1. tetragonal lanthanum copper oxide (LaCu2O4) in I4_1/a: DFT-PBEsol formation energy -1.68 eV per atom
2. orthorhombic Pb2SSe2TeZn2 in Amm2: DFT-HSE06 formation energy -0.49 eV per atom
3. monoclinic lead beryllium tin telluride (Pb2BeSnTe4) in P2/m: DFT-r2SCAN formation energy -0.20 eV per atom
4. trigonal magnesium mercury zinc sulfide (Mg3Hg2Zn3S8) in P3m1: DFT-PBEsol formation energy -0.85 eV per atom
5. tetragonal mercury zinc telluride (Hg2ZnTe3) in I4/mmm: OFR2 (remark: doubtful: it includes the strain energy of another functional's geometry) formation energy -0.09 eV per atom
6. Ti2N2BrI in Pmm2: r²SCAN+D3(BJ) formation energy -1.62 eV per atom
7. LuZrSbO6 in P312: DFT-r2SCAN formation energy -2.95 eV per atom
8. tetragonal barium gold tin arsenide (Ba2Au3Sn4As) in P-4m2: PET-MAD-S 1.6 (machine-learned potential) formation energy -0.60 eV per atom
9. HfCrRuAl in F-43m: DFT-PBEsol formation energy -0.41 eV per atom
10. rhombohedral Mo-Cu compound MoCu in R-3m: PET-OMAD-S (machine-learned potential) formation energy 0.33 eV per atom
11. monoclinic C8NbSi4TaW2 in Cm: DFT-PBEsol formation energy 0.12 eV per atom
12. Zr3TiPt4Pd8 in I4/mmm: DFT (LDA) (remark: doubtful: it includes the strain energy of another functional's geometry) formation energy -0.90 eV per atom
13. rhombohedral Pt3S5Se in R3: rev-vdW-DF2 formation energy -0.46 eV per atom
14. orthorhombic tin mercury sulfide (SnHg3S4) in Pmm2: DFT-PBEsol formation energy -0.15 eV per atom
15. IrCu2Al4 in Cmmm: DFT-HSE06 formation energy -0.55 eV per atom
16. tetragonal B4InN5 in I-4: RPA@r²SCAN (remark: doubtful: it includes the strain energy of another functional's geometry) formation energy -0.66 eV per atom